First-principles data

| crystal | space group | system | measured | method | result |
|---|---|---|---|---|---|
| rhombohedral Sc₇B₈O₃ | R3̄m | - | - | r²SCAN | average volume per atom 10 A^3/atom |
| monoclinic Pt₂Ga₂O₇ | P2/m | - | - | r²SCAN | average volume per atom 11 A^3/atom |
| hexagonal ScGaO₃ | P6₃cm | temperature: 300 | - | r²SCAN | lattice thermal conductivity κ_L in the c direction at 300 K from the phonon BTE with the r2SCAN functional 13.25 W/m·K |
| monoclinic Sm₂Au₉Al₃ | C2/c | - | - | r²SCAN | volumetric mass density 13.53 g/cm3; formation energy ΔE_cp relative to the most competing phases -36 meV per atom; density of states at the Fermi level 0.40 per eV per atom |
| cubic thallium(I) orthovanadate | I4̄3m | - | - | r²SCAN | volumetric mass density 7.92 g/cm3; formation energy ΔE_cp relative to the most competing phases 88 meV per atom; cohesive energy per atom 4.38 eV per atom |
| trigonal dibismuth tritelluride | P3̄m1 | - | Bi2Te3 (R-3m): smallest direct gap = 0.18 eV | HSE06 | calculated E_g (direct) 1.03 eV |
| (0 0 1)-oriented orthorhombic PtGa surface | Pnma | - | - | r²SCAN | work function 4.3 eV |
| orthorhombic BaRe₂O₆ | Pbam | - | - | r²SCAN | photon-energy span of the optically clear window above the lowest-lying plasmon mode 0.92 eV; width of the photon-energy interval showing hyperbolic behaviour 0.96 eV; C*_ab 57; color coordinate L* 82; CIELAB a* -14; CIELAB yellow-blue coordinate b* 55 |